Simulation summary

Experiment gives VB (Cmcm) a formation enthalpy of -138.49 kJ/mol, or -0.71768 eV/atom (298 K).
Q: What does r2SCAN+SOC give for VB [Pnma]?
A: The ΔEf is -0.91 eV per atom.

Task: estimate the PBEsol result for HfFe5B2 [Immm].
Answer: ΔEf -0.39 eV per atom

Task: estimate the PBEsol result for ordered Cs0.75Rb0.25SnBi [No. 8].
Answer: ΔEf -0.29 eV per atom

Task: estimate the HSE06 result for Rb2KNb3O9 [No. 156].
Answer: ΔEf -2.53 eV per atom

Q: What does PET-OMat-S (machine-learned potential) give for Pd2Cd5In [No. 156]?
A: The ΔEf is -0.25 eV per atom.

Q: What does HSE06 give for TiRu4Ge3 [I4/mmm] (remark: doubtful: it includes the strain energy of another functional's geometry)?
A: The ΔEf is -0.67 eV per atom.

Q: What does MACE-MPA-0 (machine-learned potential) give for AgMnBr3 [No. 12]?
A: The ΔEf is -0.78 eV per atom.

Task: estimate the PET-OMAD-S+D3(BJ) (machine-learned potential) result for a two-dimensional (2D) nanosheet of ZnSbI [No. 63] (1 layer).
Answer: ΔEf -0.31 eV per atom

Q: What does r2SCAN give for Ni12AlAs3 [No. 123] (remark: doubtful: it includes the strain energy of another functional's geometry)?
A: The ΔEf is -0.22 eV per atom.

Task: estimate the LDA result for Ru2IrSi3 [No. 123] (remark: doubtful: it includes the strain energy of another functional's geometry).
Answer: ΔEf -0.57 eV per atom

Q: What does OFR2 give for NbW4CN4 [No. 156] (remark: doubtful: it includes the strain energy of another functional's geometry)?
A: The ΔEf is -0.47 eV per atom.

Task: estimate the r2SCAN+D3(BJ) result for a two-dimensional (2D) nanosheet of VCl3 (vanadium trichloride) [No. 162] (1 layer).
Answer: ΔEf -1.60 eV per atom

Q: What does r2SCAN give for MgNiPd3Ag4 [No. 44] (remark: doubtful: a missing or small moment may come from starting with too little spin, or none)?
A: The ΔEf is -0.10 eV per atom.

Q: What does r2SCAN+SOC give for ordered Ta0.5Nb0.5N [No. 189] (remark: doubtful: it includes the strain energy of another functional's geometry)?
A: The ΔEf is -1.33 eV per atom.

Task: estimate the rev-vdW-DF2 result for ordered Sn1.5Ge2.5C [No. 44].
Answer: ΔEf 0.60 eV per atom

Task: estimate the LDA result for Rb2CaZn2S4 [C2/m].
Answer: ΔEf -1.40 eV per atom